DFT results

(10-10) rhombohedral CaMgSc2Zn4 surface (space group R-3m), 6.8-Å-thick slab; PBEsol; N(E) within ~0.2 eV of EF 0.663 states/eV per atom
triclinic SnGe2Si7 (space group P1); HSEsol (remark: doubtful); theoretical largest eigenvalue gap in the neighborhood of the Fermi level 0.927 eV; theoretical energy gap between occupied and unoccupied states 0.927 eV
monoclinic Mn2Fe4Co (space group C2); PBEsol (remark: doubtful: it relaxed to a cell whose proportions differ from the given one's by over 8%); magnetization M 0.1 μ_B/atom
LaIrGa3 (space group I4mm), (100) surface, 8.6 Å film; BLYP (remark: doubtful: it includes the strain energy of another functional's geometry); E_surf 0.7 J m⁻²